Computed values

Formula	System	Method	Remark	E_slab+ads − E_slab − E_ads,free [eV]
HexSH adsorbed on α-cristobalite SiO2(101) with 4.9 single silanols per nm²	coverage 0.61 per nm², intact	ωB97M-V//r2SCAN+rVV10	the same calculation in r2SCAN+rVV10 missed its lab check	-0.82